{"compound": "amorphous SiO₂ surface bearing 4.1 OH groups per nm²", "system": "WCl5 adsorbed on a full inhibitor layer of bis(dimethylamino)dimethylsilane (bound by SiMe2(NMe2)2 + H* → SiC4H12N* + C2H7N; 2.1 per nm²), cell footprint 1.45 nm², gas pressure set to 10 Pa", "method": "transition-state theory on optB88-vdW//r²SCAN+rVV10", "remark": "not checked against measurements; one patch of a glass that a learned potential made; the slab has a lower form; with estimated vibrations", "log10 of the equilibrium fractional coverage by the intact molecule, ignoring reactions (400 °C)": -5.5}
{"compound": "amorphous Al₂O₃ surface bearing 7.2 OH groups per nm²", "system": "phenol adsorbed, cell footprint 1.11 nm², gas pressure set to 10 Pa", "method": "transition-state theory on rev-vdW-DF2//r²SCAN+rVV10", "remark": "not checked against measurements; includes a surface proton's move; one patch of a glass that a learned potential made; the slab has a lower form", "log10 of the equilibrium fractional coverage by the intact molecule, ignoring reactions (250 °C)": -3.2}
{"compound": "pristine amorphous HfO₂", "system": "MoCl5 adsorbed on a full inhibitor layer of aniline (bound by aniline → C6H6N* + H*; 1.7 per nm²), cell footprint 1.19 nm², gas pressure set to 10 Pa", "method": "transition-state theory on HSE06-D3(BJ)//r²SCAN+rVV10", "remark": "not checked against measurements; one patch of a glass that a learned potential made; with estimated vibrations", "log10 of the equilibrium fractional coverage by the intact molecule, ignoring reactions (400 °C)": 0.0}
{"compound": "amorphous Si3N4 with 4.3 NH2 and 4.3 NH per nm²", "system": "bis(ethylcyclopentadienyl)ruthenium adsorbed on a full inhibitor layer of 1,2,4-triazole (bound by triazole + NH2* → C2H2N3* + NH3; 3.4 per nm²), 1.16 nm² cell, gas at 10 Pa", "method": "transition-state theory on rev-vdW-DF2//r²SCAN+rVV10", "remark": "not checked against measurements; one patch of a glass that a learned potential made; the slab has a lower form; with estimated vibrations", "log10 of the equilibrium fractional coverage by the intact molecule, ignoring reactions (250 °C)": -7.5}
{"compound": "clean Ru(0001) surface", "system": "RuO4 adsorbed on a full inhibitor layer of butylphosphonic acid (bound by BuPO3H2 → PC4H10O3* + ½ H2; 5.7 per nm²), cell footprint 1.57 nm², gas pressure set to 10 Pa", "method": "transition-state theory on optB88-vdW//r²SCAN+rVV10", "remark": "not checked against measurements; each molecule is taken to wait as the bound ion; the adsorbed precursor is ionized, so this holds only at about one per cell; the reference layer relaxed to a lower form; with estimated vibrations", "log10 of the equilibrium fractional coverage by the intact molecule, ignoring reactions (250 °C)": -1.0}
{"compound": "Cu₂O(100) surface bearing 5.6 bridging OH groups per nm², representing the native oxide of copper", "system": "tricarbonyl(trimethylenemethane)ruthenium adsorbed on a full inhibitor layer of aniline (bound by aniline + OH* → C6H6N* + H2O; 4.2 per nm²), less one molecule per cell,, cell footprint 1.43 nm², gas pressure set to 10 Pa", "method": "transition-state theory on HSE06-D3(BJ)//r²SCAN+rVV10", "remark": "not checked against measurements; with estimated vibrations", "log10 of the equilibrium fractional coverage by the intact molecule, ignoring reactions (250 °C)": -8.0}
{"compound": "clean Mo(110) surface", "system": "(cyclopentadienyl)trimethoxohafnium adsorbed, cell footprint 1.12 nm², gas pressure set to 10 Pa", "method": "transition-state theory on optB88-vdW//r²SCAN+rVV10", "remark": "not checked against measurements", "log10 of the equilibrium fractional coverage by the intact molecule, ignoring reactions (250 °C)": 0.0}
{"compound": "clean Cu(111) surface", "system": "(cyclopentadienyl)tris(dimethylamido)hafnium adsorbed on a full inhibitor layer of HCOOH (bound by HCOOH → CHO2* + ½ H2; 6.7 per nm²), less one molecule per cell,, cell footprint 1.48 nm², gas pressure set to 10 Pa", "method": "transition-state theory on optB88-vdW//r²SCAN+rVV10", "remark": "not checked against measurements; the inhibitors move aside, over an unknown barrier; with estimated vibrations", "log10 of the equilibrium fractional coverage by the intact molecule, ignoring reactions (250 °C)": -3.8}
{"compound": "bare W(110)", "system": "Mo(C6H6)2 adsorbed, 1.13 nm² cell, gas at 10 Pa", "method": "transition-state theory on optB88-vdW//r²SCAN+rVV10", "remark": "not checked against measurements; a structure isn't fully relaxed; crowded by its periodic images; the adsorbed molecule has a nearly broken bond", "log10 of the equilibrium fractional coverage by the intact molecule, ignoring reactions (250 °C)": 0.0}
{"compound": "bare TiN(100) surface", "system": "SiH2I2 adsorbed on a full inhibitor layer of butanethiol (bound by BuSH → C4H9S* + ½ H2; 5.6 per nm²), cell footprint 1.78 nm², gas pressure set to 10 Pa", "method": "transition-state theory on rev-vdW-DF2//r²SCAN+rVV10", "remark": "not checked against measurements; the reference layer relaxed to a lower form; with estimated vibrations", "log10 of the equilibrium fractional coverage by the intact molecule, ignoring reactions (400 °C)": -11.9}